Formula; Space group; Case; Method; ΔE_f [eV/atom]
B144 O23 Zn1; Cm, #8; spin-restricted; r2SCAN; -0.69
Nb3Ni11TlSb2; P4/mmm; -; r2SCAN; -0.21
Ba3 Ir1 O6; P21/c, #14; -; r2SCAN; -2.25
Li5 N3 Zn2; R3m, #160; -; r2SCAN; -0.44
Re23 Si3 Ti3; R3m, #160; -; r2SCAN; -0.14
Mn1 Ni2 Pt4 Ta1; I4/mmm, #139; -; r2SCAN; -0.56
Sr2La2Sc2O7S; Cmmm; -; r2SCAN; -3.46
Bi2 C2 Ti3; R-3m, #166; -; r²SCAN+rVV10; -0.70
Cu4 Nb5 Si4; I4/m, #87; -; r2SCAN; -0.54
ordered KTe0.5Se1.5; P213, #198; -; r²SCAN+rVV10; -0.77
Zr4V2W3Re3; R-3m; -; r2SCAN; -0.29
Ti2Ta2C2Sb; P63/mmc; -; r2SCAN; -0.72
Ba7 Ca8 Ni1 O32; P1, #1; spin-restricted; PBE0; -1.83
SrTa19Ru10; P4/mmm; -; r2SCAN; -0.29
Al3 Sb1 Te3; P21, #4; -; r²SCAN+rVV10; -0.42
C15 LaOs2; Fd-3m, #227; spin-restricted; r2SCAN; -0.03
Rb2SrO2; R-3m; -; HSE06; -1.55
Cu6 Fe7 Si3; P4/mmm, #123; -; r2SCAN; -0.11
Al5O6(AsO4); P2/m; -; r2SCAN; -2.83
Cr3 N2 Pt2; P-3m1, #164; -; PBEsol; -0.54
B2 Ba1 O6 V1; R-3, #148; -; r²SCAN+U; -2.83
Pt2 Si3; P-4m2, #115; -; r2SCAN; -0.26
Fe1 Hf1 Si1; Pnma, #62; spin-restricted; r2SCAN; -0.64
Cl4 Cs2 Mg1; I4/mmm, #139; -; r²SCAN+rVV10; -2.35
As4 C6 Na1 Nb8; P2/m, #10; -; r2SCAN; -0.57
Fe7 Mn2 Si3; P-3m1, #164; -; r2SCAN; -0.17
garnet-type Ca3Dy2Ge3O12; -; -; r2SCAN; -2.92
Hg1 In2 S4; R3m, #160; -; r²SCAN+rVV10; -0.59
C3 Sc2 Y2; I213, #199; -; r²SCAN+rVV10; -0.49
PbAl2O4; P1; -; r2SCAN; -2.67
Ca1 O9 Si4; C2, #5; -; r2SCAN; -3.05
Hf2ZrC2N; P4/nmm; -; r2SCAN; -1.39